Simulation summary

Crystal  System  Method  Remark  Result
Rh(211) surface step *Rh(acac)2 → *Rh(CH$_3$C(O)CHC(CH$_2$)O)(acac) + *H  acac: acetylacetonate  RPBE//rev-vdW-DF2  this method puts whole depositions too far uphill  ΔE$_r$ (each adsorbed species calculated separately) -0.15 eV
clean (001) surface of C54-TiSi$_2$  reaction HfCp2Cl2 → Hf(C5H5)2Cl* + Cl* (HfCp2Cl2 = dichlorobis(cyclopentadienyl)hafnium), 1.57 nm² cell  optB88-vdW//r2SCAN+rVV10  not checked against measurements; the slab has a lower form  ΔE$_{rxn}$ (separated reactants → adsorbed products) -1.94 eV
amorphous SiO$_2$ with 4.1 OH per 100 Å² of surface  reaction O-H* + AlMe2(OiPr) → O-AlMe2* + iPrOH (AlMe2(OiPr) = isopropoxodimethylaluminium) at a full inhibitor layer of (dimethylamino)trimethylsilane (bound by SiMe3(NMe2) + H* → SiC3H9* + C2H7N; 2.8 per nm²), less one molecule per cell,, 1.45 nm² cell  ωB97M-V//r2SCAN+rVV10  not checked against measurements; one patch of a glass that a learned potential made; the slab has a lower form  ΔE$_{rxn}$ (separated reactants → adsorbed products) -1.62 eV; ΔE$_{rxn}$ (separated reactants → separated products) -0.91 eV
transfer of C$_6$H$_6$ from adsorbed Ru(C$_6$H$_6$) to the Ru(10$\bar{1}$5) surface, leaving a Ru adatom  -  optB88-vdW//rev-vdW-DF2  this method puts whole depositions too far uphill  ΔE$_r$ (each adsorbed species calculated separately) 0.22 eV